Simulation summary

* TiB2 in P6/mmm, substitutional K on the Ti site: r²SCAN Bader charge of K 0.46 e, magnetic moment of K 0 μB, relaxation volume 11.2 Å³, shortest K-B distance 2.46 Å, shortest K-Ti distance 3.03 Å
* AlRh in Pm-3m, no. 221, K diffusion via vacancies, on Rh's site, paired with a vacancy of Rh: r²SCAN Bader charge of K (in the lowest state) 0.42 e, magnetic moment of K (in the lowest state) 0 μB, relaxation volume (in the lowest state) 10.2 Å³, shortest K-Al distance (in the lowest state) 2.70 Å, shortest K-Rh distance (in the lowest state) 2.95 Å
* romarchite (OSn), H_i-K_Sn associate, charge 0, atom: K with 4 O at 2.60 to 2.79 Å, part of the defect: r²SCAN Bader charge of K (ground state) 0.81 e
* K_i in amorphous TeO2, charge 0, mean over cells: r²SCAN (remark: a learned potential made the glass; charge or spin leaves the guest in some cells) Bader charge of K (at the start of migration) 0.85 e, net spin moment (at the start of migration) 1 μB, distance from K to its nearest atom (at the start of migration) 2.51 Å, strain energy of the glass (at the start of migration) 2.10 eV
* C2SiTi3 in P63/mmc, no. 194, K diffusion via vacancies, on Si's site, paired with a vacancy of Si: r²SCAN Bader charge of K (at the transition state) 0.45 e, magnetic moment of K (at the transition state) 0.04 μB, relaxation volume (at the transition state) 14.3 Å³, shortest K-Ti distance (at the transition state) 2.77 Å, shortest K-Si distance (at the transition state) 3.05 Å, shortest K-C distance (at the transition state) 3.51 Å